DFT results

We ran optB88-vdW on a slab model of the (100) surface of Nb2Se (about 14 Å thick, with Ta for the outermost Nb) and found that its DOS within ~0.2 eV of EF is 0.520 states/eV per atom. We ran BEEF-vdW on a 2D slab of Pt2SnVSe8 (C2/m, No. 12) (1 layer) and found that its DOS within ~0.2 eV of EF is 0.451 states/eV per atom and its maximum site-projected spin moment is 1.244 μB. We ran DFT-r2SCAN on the (10-10) face of AlGa2Pd2 (P-3m1, No. 164) (11.0 Å film) and found that its DOS within ~0.2 eV of EF is 0.370 states/eV per atom. When the (100) face of Zn5Cu4Ba2 (C2/m, No. 12) (10.2 Å film) is calculated with rev-vdW-DF2, the DOS within ~0.2 eV of EF is 0.448 states/eV per atom. When the (100) face of Sc5SeS5 (C2/m, No. 12) (5.5 Å film) is calculated with DFT-PBEsol, the DOS within ~0.2 eV of EF is 0.360 states/eV per atom. When the (110) surface of LaSc5Zn4 (P4/mmm) (7.0 Å film) is calculated with DFT-PBEsol, the DOS within ~0.2 eV of EF is 1.269 states/eV per atom. We ran EV93 on the (110) face of GaCuNiRh (F-43m, No. 216) (6.1 Å film) and found that its DOS within ~0.2 eV of EF is 0.937 states/eV per atom. When the (010) face of Pd2Nb (Immm, No. 71) (9.8 Å film) is calculated with TASK, the DOS within ~0.2 eV of EF is 0.762 states/eV per atom. When the (110) surface of Ag4Al (I4/m) (13.5 Å film) is calculated with DFT-r2SCAN, the DOS within ~0.2 eV of EF is 0.303 states/eV per atom. When the (010) face of CrRuP2 (Pmc21, No. 26) (12.2 Å film) is calculated with vdW-DF3-opt1, the DOS within ~0.2 eV of EF is 0.999 states/eV per atom. When the (110) surface of Pt5NiCu4 (P4/mmm) (7.7 Å film) is calculated with DFT-r2SCAN, the DOS within ~0.2 eV of EF is 0.771 states/eV per atom, the DOS spin polarization near EF is -28.74 % and the maximum site-projected spin moment is 1.160 μB. When the (100) face of Al3CuRu2 (P4/nmm, No. 129) (10.6 Å film) is calculated with optB86b-vdW (remark: doubtful), the DOS within ~0.2 eV of EF is 0.418 states/eV per atom. When Sc2SiSe (R-3m) is calculated with DFT-HSE06, the DOS within ~0.2 eV of EF is 0.140 states/eV per atom. We ran DFT-PBEsol on Rh4Ru (R-3m, No. 166) and found that its DOS within ~0.2 eV of EF is 1.166 states/eV per atom. We ran HISS+SOC on the (110) face of InPdPtSc (F-43m, No. 216) (9.2 Å film) (remark: doubtful) and found that its DOS within ~0.2 eV of EF is 0.331 states/eV per atom. When Zr2HfSe2Te4 (Cm, No. 8) is calculated with DFT-r2SCAN, the DOS within ~0.2 eV of EF is 0.137 states/eV per atom.